Simulation summary

According to PBE, Pb3Ti2SnO9 (Cm) (+1.5% shear deformation between [001] and [010]) (remark: doubtful) has a hole effective mass (harmonic mean over directions) of 0.600 m_e.